First-principles data

SrIrZnGa (space group R3m) by r2SCAN+rVV10 → density of states within about 0.4 eV of the Fermi level 0.456 states/eV per atom
Sc₂CrPt₉ (space group P4/mmm), Ta at the Sc position, 1 out of 4 by r2SCAN+rVV10 → density of states within about 0.4 eV of the Fermi level 0.730 states/eV per atom, spin polarisation near the Fermi level 32.25 %, net spin moment of the cell 5.989 μB, largest spin moment on one atom 3.396 μB